| Compound | Space group | Functional | Result | observed |
|---|---|---|---|---|
| VNbO4F2 | P21 | r2SCAN | density 3.68 g/cm³; energy above competing phases 100 meV/atom; cohesive energy 5.80 eV/atom | - |
| CdPd2Ba2 | Immm | r2SCAN | density 7.10 g/cm³; energy above competing phases 31 meV/atom; cohesive energy 3.21 eV/atom; states at Fermi level 0.73 per eV per atom | - |
| AuCu3-type UGe3 | Pm-3m | r2SCAN | density 9.98 g/cm³; energy above competing phases -20 meV/atom; cohesive energy 4.59 eV/atom; states at Fermi level 0.76 per eV per atom | density 10.245 g/cm³ (Cu3Au type, X-ray) |
| BiLa2I2 | R-3m | r2SCAN+rVV10 | density 6.14 g/cm³; energy above competing phases -13 meV/atom; cohesive energy 4.29 eV/atom; states at Fermi level 0.38 per eV per atom | - |
| LuNa3Cl6 | P21/c | r2SCAN+rVV10 | density 3.19 g/cm³; energy above competing phases -6 meV/atom; cohesive energy 3.93 eV/atom | - |
| Zr2AlC | C2/m | r2SCAN | density 5.27 g/cm³; cohesive energy 6.37 eV/atom; states at Fermi level 0.29 per eV per atom | Zr2AlC (P63/mmc): density 5.3 g/cm³ (theoretical density from lattice parameters) |
| Ga3Zr2Te | Cmcm | r2SCAN+rVV10 | density 7.22 g/cm³; cohesive energy 4.57 eV/atom; states at Fermi level 0.55 per eV per atom | - |
| As2TeSe2 | P21/c | r2SCAN+rVV10 | density 5.23 g/cm³; energy above competing phases -2 meV/atom; cohesive energy 2.90 eV/atom | - |
| MgAs2O6 | P-31m | r2SCAN | density 5.00 g/cm³; energy above competing phases -49 meV/atom; cohesive energy 4.49 eV/atom | - |
| MgCa2H2O2 | I4/mmm | r2SCAN+rVV10 | density 2.58 g/cm³; energy above competing phases 195 meV/atom; cohesive energy 4.28 eV/atom | - |
| spinel Ga2ZnO4 | - | r2SCAN | density 6.18 g/cm³; energy above competing phases -54 meV/atom; cohesive energy 4.66 eV/atom | density 6.17 g/cm³ (spinel, single crystal) |
| OsMg2H6 | P-3m1 | r2SCAN | density 4.25 g/cm³; energy above competing phases 125 meV/atom; cohesive energy 3.12 eV/atom | - |
| Ba3Ni2F14 | C2/m | r2SCAN+U | density 4.83 g/cm³; energy above competing phases 10 meV/atom | - |
| MnV2O7 | C2 | r2SCAN+U | density 3.59 g/cm³; energy above competing phases 30 meV/atom | - |
| Rb2B9C2N7 | Amm2 | r2SCAN | density 2.24 g/cm³; energy above competing phases -62 meV/atom; cohesive energy 6.35 eV/atom | - |
| Sn7HgF32 | P4/mmm | optB86b-vdW | density 5.02 g/cm³; energy above competing phases 23 meV/atom | - |
| NdPO4 | I41/amd | r2SCAN | density 5.05 g/cm³; energy above competing phases 19 meV/atom | NdPO4 (monazite, P21/c): density 5.43 g/cm³ (natural mineral, calculated from cell) |
| Cu2PbSiS4 | Pmn21 | r2SCAN+rVV10 | density 5.05 g/cm³; energy above competing phases 40 meV/atom; cohesive energy 4.11 eV/atom | Cu2PbSiS4 (α, trigonal): density 5.0664 g/cm³ (calculated from X-ray cell) |
| SiB3CP3 | P3m1 | r2SCAN | density 3.00 g/cm³; energy above competing phases 66 meV/atom; cohesive energy 5.50 eV/atom | - |
| PaON | P4/nmm | r2SCAN | density 10.96 g/cm³; cohesive energy 7.69 eV/atom | - |
| Ga2SrO4 | P6322 | r2SCAN | density 4.61 g/cm³; energy above competing phases 90 meV/atom; cohesive energy 5.06 eV/atom | - |
| ZnBaCl4 | Pnna | r2SCAN+rVV10 | density 3.41 g/cm³; energy above competing phases -4 meV/atom; cohesive energy 3.76 eV/atom | - |
| layered LiCoO2 | R-3m | r2SCAN | density 5.12 g/cm³; energy above competing phases -56 meV/atom; cohesive energy 4.75 eV/atom | density 5.1 g/cm³ |
| Heusler MnCo2Si | - | r2SCAN | density 7.66 g/cm³; energy above competing phases -122 meV/atom; cohesive energy 4.83 eV/atom; states at Fermi level 0.28 per eV per atom | - |
| ThSrOS2 | P4/nmm | r2SCAN+rVV10 | density 6.19 g/cm³; cohesive energy 6.35 eV/atom | - |
| InRuTh | Pnma | r2SCAN | density 11.00 g/cm³; energy above competing phases 32 meV/atom; cohesive energy 5.43 eV/atom; states at Fermi level 0.50 per eV per atom | - |
| SnRhTh | P-62m | r2SCAN | density 11.11 g/cm³; energy above competing phases -112 meV/atom; cohesive energy 5.83 eV/atom; states at Fermi level 0.23 per eV per atom | - |
| HfCuCsTe3 | Cmcm | r2SCAN | density 6.42 g/cm³; energy above competing phases -15 meV/atom; cohesive energy 3.89 eV/atom; states at Fermi level 0.02 per eV per atom | - |
| Cd2Pd11Ba4H2 | C2/m | r2SCAN | density 8.58 g/cm³; energy above competing phases 42 meV/atom; cohesive energy 3.67 eV/atom; states at Fermi level 0.18 per eV per atom | - |
| Zr3Sn8O22 | P21 | r2SCAN | density 6.57 g/cm³; energy above competing phases 36 meV/atom; cohesive energy 5.54 eV/atom | - |
| WLi2S4 | I-42m | r2SCAN+rVV10 | density 3.20 g/cm³; energy above competing phases 99 meV/atom; cohesive energy 4.36 eV/atom | - |
| Rh2NdP2 | P4/nmm | r2SCAN | density 8.30 g/cm³; energy above competing phases 6 meV/atom; states at Fermi level 0.46 per eV per atom | - |